* Al₄CoGe₂Y₂ (I4/mmm, No. 139): SevenNet-0 (machine-learned potential) compression modulus 87 GPa
* MoTa₆W (I4/mmm, No. 139): EAM (force field) compression modulus 209 GPa
* GeHf₂Si₂V (Cmmm, No. 65): r2SCAN compression modulus 132 GPa
* AgRhTi₄ (P4/mmm, No. 123): SevenNet-0 (machine-learned potential) compression modulus 131 GPa